First-principles data

Formula  Symmetry  Theory  Volume [Å³/atom]
monoclinic C5 O5 Sb6  Cm  LDA  14.0